NbTl3Se4 [I-43m] by r2SCAN meta-GGA → energy separation to the next conduction band at the CBM 0.12 eV, closest approach in energy of the top valence band to the next lower band around the VBM 0.20 eV, hole effective mass in the lightest direction 0.78 m_e, maximum eigenvalue of the hole effective-mass tensor 0.78 m_e, energy separation between the VBM and the opposite-spin valence band edge 0.00 eV, splitting between the top two valence bands at the VBM 0.38 eV
Mg7Ca24LiO32 [Fmmm] by r²SCAN0 → crystallographic density D_x 3.40 g/cm³, E_compound − E_competing phases 120 meV per atom
Cr5W11 [Pm] by r2SCAN meta-GGA → total magnetic moment per atom 0.02 μB per atom
GaZn2NaSe4 [I-42m] by r²SCAN+rVV10 → computed bandgap 1.85 eV
Ti3NiN [Cmcm] by r2SCAN meta-GGA → total magnetic moment per atom 0.00 μB per atom
antiperovskite PbSr3O by RPBE (remark: −0.93 eV on another face) → oxygen adsorption energy calculated with the RPBE functional -1.44 eV
W8TiAl15O48 [P312] by r2SCAN meta-GGA → crystallographic density D_x 6.62 g/cm³, E_compound − E_competing phases 51 meV per atom, cohesive energy 6.42 eV per atom, DOS at the Fermi level 0.18 per eV per atom
(10-10) Y3SiN2 surface [P6_3/mmc] by DFT-LDA → E_vac − E_F 2.86 eV
(010) Ta3Li2N5 surface [C2/m] by r2SCAN meta-GGA → E_vac − E_F 2.72 eV
Bi7CoGa16S32 [I4] by r2SCAN meta-GGA → total magnetic moment per atom 0.04 μB per atom
Sr3SiO [Pnma] by r²SCAN+rVV10 → equilibrium crystal shape (ECS) elongation 1.01, degree of flatness of the equilibrium particle shape 1.04, Wulff area fraction of the main facet family 59 %, Wulff-averaged surface energy 0.80 J/m², formation energy E_f of 5 nm NPs -1.362 eV per atom, particle sphericity from the Wulff construction 0.914
MnV6Ge [Pm-3] by r2SCAN meta-GGA → modulus of elasticity in shear 102 GPa, elastic modulus (E) 254 GPa
CaScO4B [Pnma] by r2SCAN meta-GGA → crystallographic density D_x 3.29 g/cm³, E_compound − E_competing phases -12 meV per atom, cohesive energy 6.74 eV per atom
V2FeSe5 [P-1] by r²SCAN+rVV10 → volume per atom 19.8 Å³/atom
AlGaCu2Se4 [I-4] by HSE06+D3 → computed bandgap 1.98 eV; vs expt.: CuAl0.5Ga0.5Se2 (alloy): band gap 2.21 eV (single crystal, 10 K, from A exciton series, wavelength-modulated reflectivity)
Nb2Hg2O7 pyrochlore by derived from a search for surface states (r²SCAN) (remark: a learned potential puts a cut that couldn't be used 0.56 J/m² lower; the crystal distorts in a learned potential) → semi-local surface gap normalised to the bulk value, E_g,surf/E_g,bulk 81 %